Simulation summary

1. Cl6 Cs2 Li1 Sc1 [Fm-3m, no. 225]: PBEsol, harmonic PBEsol frequency of the lowest zone-center optical mode (imaginary given as negative) 54 cm-1, ω_max(Γ) (PBEsol, no NAC) 300 cm-1, PBEsol-calculated frequency of the lowest-lying cell-doubling phonon (negative for an unstable mode) 39 cm-1, largest imaginary phonon frequency from PBEsol (shown as negative, 0 if none) 0 cm-1, ω_max (PBEsol phonons) 338 cm-1, mean vibrational frequency calculated with the PBEsol functional 138 cm-1
2. O3 Pd1 Sr2 [Immm, no. 71]: PBEsol, harmonic PBEsol frequency of the lowest zone-center optical mode (imaginary given as negative) -135 cm-1, ω_max(Γ) (PBEsol, no NAC) 645 cm-1, PBEsol-calculated frequency of the lowest-lying cell-doubling phonon (negative for an unstable mode) -133 cm-1, largest imaginary phonon frequency from PBEsol (shown as negative, 0 if none) -135 cm-1, ω_max (PBEsol phonons) 744 cm-1
3. TiNiSi-type LaPtSn [Pnma], element: Sn: PBEsol, harmonic PBEsol frequency of the lowest zone-center optical mode (imaginary given as negative) 57 cm-1, ω_max(Γ) (PBEsol, no NAC) 177 cm-1, PBEsol-calculated frequency of the lowest-lying cell-doubling phonon (negative for an unstable mode) 37 cm-1, largest imaginary phonon frequency from PBEsol (shown as negative, 0 if none) 0 cm-1, ω_max (PBEsol phonons) 178 cm-1, mean vibrational frequency calculated with the PBEsol functional 103 cm-1
4. Ru2ZnSi [Fm-3m], element: Zn: PBEsol, harmonic PBEsol frequency of the lowest zone-center optical mode (imaginary given as negative) 171 cm-1, ω_max(Γ) (PBEsol, no NAC) 292 cm-1, PBEsol-calculated frequency of the lowest-lying cell-doubling phonon (negative for an unstable mode) 105 cm-1, largest imaginary phonon frequency from PBEsol (shown as negative, 0 if none) 0 cm-1, ω_max (PBEsol phonons) 308 cm-1, mean vibrational frequency calculated with the PBEsol functional 204 cm-1